First-principles data

Ti3Mo2Al (P4/mmm), neutral interstitial N atom, supercell size: 24 atoms, reference: pure elements by r2SCAN+rVV10 => formation energy -2.25 eV